First-principles data

Ag₂SbTeSe₂ (Cmc2₁)
functional: r2SCAN+rVV10
ρλ along the worst axis: 105 ×10⁻¹⁶ Ω m²

Al₂Ga₄Sr₃ (C2/m)
functional: DFT (r2SCAN)
ρλ along the worst axis: 53.6 ×10⁻¹⁶ Ω m²